PBE0-D3(BJ)//ωB97X-D3(BJ) run on bimolecular gas-phase exchange MoF6 + In(CH3)3 → Mo(CH3)F5 + In(CH3)2F (remark: not checked against measurements) finished: enthalpy change from reactants to products at 298 K = 5.8 kJ/mol
RPBE run on hydrogen interstitial at the coincident-site interface joining RuAl(110) to the O-terminated α-quartz-type SiO2(0001) face, A = 1.26 nm² per solute, coincidence lattice of 10:6 surface meshes, azimuthal rotation 0°, SiO2 strained by 1.1% and -1% (remark: the same calculation in r2SCAN missed its lab check; an idealized interface, with no sites tried inside the SiO2; the partner has distorted; the fracture surfaces are metastable; the host has moments that may be an artifact; the interface was relaxed in a higher electronic state; the conductor would break within itself first; the bare oxygen-rich face may have a lower form) finished: Rice-Wang change in work of separation per solute atom, solute on the RuAl fracture surface (negative if embrittling) = 0.06 eV
r2SCAN+rVV10 run on a-SiO2 surface, OH coverage 4.1 nm⁻², etch step (*O)2Si(OH)2 + HF(g) → (*O)SiF(OH)2 + *OH (HF breaking the Si-O back bond), 1.45 nm² cell, Si site starting with 1.60, 1.63, 1.64 and 1.64 Å bonds to O (remark: not checked against measurements; one patch of a glass that a learned potential made; one site of one small amorphous model; the surface is metastable, as it has a lower form) finished: E_ads before reaction (negative = bound) = -0.78 eV, E(product) − E(separated reactants) = -0.58 eV, reaction energy from the separated reactants to the product, at the best site found = -0.83 eV
DD-PBE0 on HSE06 geometries run on monoclinic HfO2, Al on the Hf site next to Nb on the Hf site, charge -1, spin 1/2, about C1 symmetry, nucleus: O with 1 Nb at 2.02 Å and 2 Hf at 2.08 to 2.12 Å, 2.02 Å from the atom with the most spin finished: Fermi contact hyperfine coupling a_iso of ¹⁷O = 3.66 MHz, ¹⁷O dipolar hyperfine coupling T (A∥ = a_iso + 2T) = -3.73 MHz, ¹⁷O quadrupolar coupling constant C_Q = -1.38 MHz, Voronoi spin population of the atom = 0.029 electrons
RPBE run on near-interface Si dangling bond with two O and one Si back-bonds at SiO2 on Si(110), 1.4 Å into the amorphous SiO2 from interface 1, total charge 0, reaction: Si-F + H2O → Si-OH + HF (remark: one path at one site in one model; a route with other bond changes is lower; not checked against measurements) finished: relative energy of the transition structure (zero: neutral passivated defect alone + gaseous H2O) = 1.98 eV
r2SCAN ΔSCF on r2SCAN+rVV10 geometries run on bare monoclinic ZrO2(-111), Cl atom (bonded to Si; Cl-Si 2.21 Å) of intact adsorbed Si2Cl6, coverage 0.75 per nm² (remark: its lab check passed, but had no case like this; at best metastable, as a reacted form is lower) finished: Cl 2p3/2 BE (vs. E_vac of the adsorbate-free surface, one-point calibration to experiment) = 203.24 eV
rev-vdW-DF2 run on the reaction SiH4* + I* → SiH3* + HI* on Mo(110) precovered with 6.2 I per nm², 1.12 nm² cell (remark: not checked against measurements; the layer rearranges into a higher form than its reference, and a lower one may exist; it may split as it lands; an adsorbed state may be short-lived) finished: reaction energy at infinite separation of the adsorbed species = 1.08 eV
a mean-field microkinetic model on r2SCAN+rVV10//rev-vdW-DF2 (worse than guessing on published processes) run on thermal ALD of MoSi2 with MoF6 precursor followed by SiH3CH3 co-reactant on MoSi2(10-11) (hexagonal phase, Si termination), doses: 10 Pa for 2 s then 100 Pa for 10 s, with 5 s purges (remark: this model missed its lab check; some by-products' volatility is assumed; saturation is unsure, as dense layers rebuild the surface; no growth of MoSi2; that may be false, as this functional puts deposition too far uphill) finished: net Mo atom uptake per ALD cycle at 100 °C = 0.00 atoms/nm², net Si atom uptake per ALD cycle at 100 °C = 0.00 atoms/nm²